Computed values

formula & space group & theory & remark & electronic mean free path at T = 300 K [nm] \\
\hline
CaCu & Pm$\bar{3}$m & PBEsol & - & 7.481 \\
AlB2-type MgB$_2$ & - & PBEsol & - & 19.40 \\
PtGaSi & F-43m & r2SCAN & - & 6.677 \\
Cu$_2$Ag & Fd$\bar{3}$m & r2SCAN & - & 24.12 \\
La$_2$AgAu & Amm2 & r2SCAN & - & 5.826 \\
Zr$_3$InB & Pm$\bar{3}$m & r2SCAN & - & 3.044 \\
YNi & Pm$\bar{3}$m & r2SCAN & - & 8.705 \\
Sr2CaZn & P4mm & r2SCAN & doubtful & 8.944 \\
Ca$_3$InO & Pm$\bar{3}$m & r2SCAN & doubtful & 2.908 \\